CuAgCdSnS4 (space group I-4) | PBEsol | transverse speed of sound in a polycrystal 2.017 km/s | elastic Debye temperature 240.9 K
VWRhAu (space group No. 47) | r2SCAN | transverse speed of sound in a polycrystal 2.882 km/s | elastic Debye temperature 390.6 K
NaICl (space group No. 1) | PBEsol | transverse speed of sound in a polycrystal 1.198 km/s | elastic Debye temperature 126.5 K
Zn4S2SeTe (space group No. 8) | r2SCAN | transverse speed of sound in a polycrystal 2.473 km/s | elastic Debye temperature 291.3 K
Al4GaPAs4 (space group No. 160) | r2SCAN | transverse speed of sound in a polycrystal 3.525 km/s | elastic Debye temperature 413.5 K
Cd2Hg2SSe2Te (space group No. 5) | PBEsol | transverse speed of sound in a polycrystal 1.481 km/s | elastic Debye temperature 161.9 K
In5Al2P4As3 (space group No. 160) | PBEsol | transverse speed of sound in a polycrystal 2.656 km/s | elastic Debye temperature 301.6 K
Hg4SeS2Te (space group Pm) | Stillinger-Weber (force field) | transverse speed of sound in a polycrystal 1.540 km/s | elastic Debye temperature 170.2 K
Ca2Os2Si2C (space group No. 12) | PBEsol | transverse speed of sound in a polycrystal 2.968 km/s | elastic Debye temperature 381.4 K
Ta3Pd (space group No. 65) | LDA | transverse speed of sound in a polycrystal 2.048 km/s | elastic Debye temperature 270.6 K
TiNb3Ru (space group R3m) | PET-OMat-S (machine-learned potential) | transverse speed of sound in a polycrystal 2.440 km/s | elastic Debye temperature 318.9 K
ZnSiPSb (space group No. 24) | LDA | transverse speed of sound in a polycrystal 3.067 km/s | elastic Debye temperature 361.6 K